DFT results

PBEsol ΔSCF on r²SCAN+rVV10 geometries run on fluorinated monoclinic HfO2(-111), with 18.3 F per nm², surface Hf atom (bonded to 3 O and 5 F; 2.1 Å below the adsorbate-free surface's top heavy atom) beside intact adsorbed HfCl4, coverage 0.76 per nm² (remark: its lab check passed, but had no case like this; the surface is metastable, as it has a lower form; partly dissociated, with a bond stretched by over 18%; a bond of the surface opens; less sure for a transition metal in a compound) finished: Hf 4f7/2 chemical shift referenced to the substrate's own Hf 4f7/2 line = 1.05 eV